First-principles data

Crystal, Space group, System, Theory, Remark, Relative energy taking the Cm atomic ordering with 29% unlike-species pairs as zero [meV per atom]
Sc₂InGaO₆, P1, "ordered, space group P1, 57% unlike pairs", r2SCAN, doubtful: it includes the strain energy of another functional's geometry, -10.61